Simulation summary

An additional atom of phosphorus in CoSi (P2₁3) (on a Si site, having kicked out the Si atom) was studied in RPBE + defect scattering theory (remark: not checked against measurements; only the initial slope, as a whole at.% may add far less; may not be converged with the cell's size; less reliable, as a host atom has left its site), where its residual resistivity per atomic percent in the dilute limit equals 2340 μΩ cm per at.%.

The reaction O-H* + ZrCp(NMe2)3 → O-Zr(C5H5)(NMe2)2* + HNMe2 (first ligand exchange) on hydroxylated wurtzite-structure ZnO(10-10) slab with 3.0 on-top OH, 3.0 bridging OH and 3.0 H₂O per nm² (1.34 nm² simulation cell) was studied in r2SCAN+rVV10 (remark: the saddle covers only a later part of the step; the saddle may be that of another motion), where its transition-state interatomic distance of the H–N bond made in the reaction equals 1.02 Å, its transition-state interatomic distance of the Zr–O bond made in the reaction equals 3.47 Å, its TS bond length of the O–H bond that is cleaved equals 2.02 Å, its TS bond length of the Zr–N bond that is cleaved equals 2.36 Å and its lower bound on ν‡ (imaginary mode, absolute value) equals 44 cm^-1.

Within harmonic transition-state theory on rev-vdW-DF2, Ir(cyclo-CH₂CH₂CHCHCH₂CHCHCH)* → Ir* + cyclo-CH₂CH₂CHCHCH₂CHCHCH* on Ir(100) (remark: this method missed its lab check on barriers; DFT didn't follow the whole path) is found to have a 200 °C forward rate constant, log10(k/s⁻¹) of 1.5, a 300 °C forward rate constant, log10(k/s⁻¹) of 3.4, a 400 °C forward rate constant, log10(k/s⁻¹) of 4.7 and a lg(k_rev/s⁻¹) at 300 °C, site-normalised, unit coverages of 2.6.

the gas-phase ligand exchange Ti(CH3)2Cp2 + AlH3 → TiH(CH3)2Cp + AlH2Cp was studied in ωB97M-V//ωB97X-D3(BJ) (remark: not checked against measurements), where its 298 K enthalpy of the transition structure for elementary step 1 of 2 on the singlet PES relative to infinitely separated reactants equals 38.0 kJ/mol.

A Zn atom (bonded to 4 O; 3.64 Å from the defect) at an O vacancy (charge 0; the missing O was bonded to 2 In and 2 Zn; nearest metals In at 1.3 Å, Zn at 2.1 Å, In at 2.4 Å, Zn at 3.1 Å and Zn at 3.1 Å) in amorphous In-Ga-Zn-O (In:Ga:Zn = 2:1:3) was studied in r2SCAN (remark: such values missed their lab check; a learned potential made the glass; the sign means little, as η is near 1), where its zinc-67 quadrupolar coupling C_Q equals -15.0 MHz and its electric field gradient asymmetry parameter equals 0.96.

Within r2SCAN, an O atom (bonded to 1 In and 2 Zn; to 2 In and 2 Zn without the defect; 3.43 Å from the defect) at an O vacancy with one H 2.6 Å away (charge -1; as H on metal; the missing O was bonded to 2 In and 2 Zn; the metals nearest to the vacant site are In at 1.6 Å, In at 1.9 Å, Zn at 2.6 Å, Zn at 2.7 Å and Zn at 2.9 Å) in amorphous In-Ga-Zn-O (In:Ga:Zn = 5:1:6) (remark: such values missed their lab check; a learned potential made the glass; it may ionize in a larger cell; metals trap two of the electrons, and in HSE06 such forms are almost never as stable as charge +1) is found to have a ¹⁷O NMR quadrupolar coupling parameter C_Q of 4.11 MHz and an electric field gradient asymmetry parameter of 0.48.

Within transition-state theory on PBEsol with r2SCAN+rVV10's prefactor, one adsorbed gold atom at a step with a triangular microfacet (B type) on the (0001) surface of osmium (remark: the same calculation in r2SCAN+rVV10 missed its lab check on barriers) is found to have a rate constant k(25 °C) per path for terrace hops of 3.2e+09 s⁻¹, a rate constant k(100 °C) per path for terrace hops of 1e+10 s⁻¹ and a rate constant k(250 °C) per path for terrace hops of 4e+10 s⁻¹.

Within rev-vdW-DF2, gaseous Zn(hfac)2 (from the crystal with space group C2/c, 4 formula units per primitive cell, an ordered model of a disordered crystal) is found to have a lowest harmonic wavenumber of 12 cm^-1.

Substitutional Ir on the Ti site in rutile TiO₂ (P4₂/mnm) (spin state with total moment 0 μB for defect charge -1 and 1 μB for defect charge -2) was studied in HSE06 (remark: depends on the cell's size; such values missed their lab check), where its ΔE_rel at q = -1, initial geometry q = -2 equals 0.87 eV, its Huang-Rhys parameter for charge state -1, from the relaxed geometry of charge state -2 equals 27, its ħΩ (charge -1, -1/-2 configuration coordinate) equals 26 meV and its ħΩ (charge -2, -1/-2 configuration coordinate) equals 23 meV.

Within PBEsol on r2SCAN geometries, substitutional Na on the Hf site in HfB₂ (P6/mmm) (rich limits from the elemental reference phases or the onset of spontaneous vacancy formation, neglecting secondary compound phases) (remark: not checked against measurements; may not be converged with the cell's size) is found to have a heat of solution of bulk sodium at the Hf-rich limit of 4.31 eV and a heat of solution of bulk sodium at the B-rich limit of 1.08 eV.

Within RPBE//r2SCAN+rVV10, the etch step (*Ge)GeI3 → *GeI + GeI2(g) (GeI2 leaving; once the site has reacted with 2 HI) on (2×1)-reconstructed Ge(100) surface with each dimer atom capped by a single H (lateral cell size: 1.28 nm²) (remark: r2SCAN+rVV10 missed its lab check on desorption; may include the relief of strain in an etched pit) is found to have a ΔE_rxn (to separated products) of -0.29 eV and an energy required to desorb the volatile reaction product of -0.20 eV.

Within ωB97M-V//r2SCAN+rVV10, the reaction Mg* + 2 HCl(g) + en(g) → Mg vacancy holding 2 H + MgCl2(en)(g) (en = ethylenediamine) at a top Mg atom (originally bonded to 5 O) on clean MgO(100) surface (in-plane supercell area: 1.41 nm2) (remark: not checked against measurements) is found to have an overall reaction energy per atom removed of -1.18 eV.

Substitutional Ca on the Al site in α-Al₂O₃ (R-3c) (charge +1, spin 1, about C1 symmetry, nucleus: O with 3 Al at 1.87 to 1.96 Å, 1 O at 2.13 Å and 1 Ca at 2.16 Å, 2.13 Å from the atom with the most spin) was studied in DD-PBE0 on HSE06 geometries, where its isotropic ¹⁷O hyperfine constant A_iso equals -36.4 MHz, its anisotropic ¹⁷O hyperfine coupling constant b (A∥ = a + 2b) equals -40.1 MHz, its oxygen-17 quadrupole coupling constant (QCC) equals -7.82 MHz and its net spin within the atom's Voronoi cell equals 0.481 electrons.

Within rev-vdW-DF2, the band of the rock of CH3 bonded to N (mixed with the antisymmetric deformation of CH3 bonded to N; the highest in wavenumber of 3 such; one mode per cell) at the reacting site after the step Si-H* + Mo(NtBu)2(NMe2)2 → Si-Mo(NtBu)2(NMe2)* + HNMe2 on (2×1)-reconstructed Si(100) surface with each dimer atom capped by a single H (slab model with a cell area of 1.2 nm²) (remark: the product may have lower forms) is found to have a harmonic wavenumber of 1230 cm^-1.

Substitutional Y on the Zr site in ordered Hf₀.₅Zr₀.₅O₂ (Pc) (polar orthorhombic phase, Hf and Zr in alternate (001) planes, charge 0, spin 1/2, about C1 symmetry, nucleus: Hf with 7 O at 2.03 to 2.28 Å, 4.53 Å from the atom with the most spin) was studied in DD-PBE0 on HSE06 geometries (remark: a lower, rearranged state exists), where its net spin within the atom's Voronoi cell equals 0.001 electrons.

The etch step *Sn + *OH + HBr(g) → *Sn-Br + H2O(g) (HBr turning OH into H2O; once the site has reacted with 1 HBr) on clean rutile-type SnO₂(110) (lateral cell size: 1.29 nm²) was studied in r2SCAN+rVV10 (remark: not checked against measurements; a better way to the gas may need less; sensitive to the slab's thickness), where its energy required to desorb the volatile reaction product equals 2.22 eV.